We ran GGA-PBEsol on HfTiV2Si4 in Pmmm and found that its V/N is 14.1 Å³/atom.